First-principles data

ML phosphorene/ZrC(100)
functional: r2SCAN+rVV10 with HSE06 band edges
remark: this method failed a lab check: a barrier's change between two contacts, against spectra
Schottky barrier Φ$_n$: 0.461 eV
Schottky barrier Φ$_p$: 1.056 eV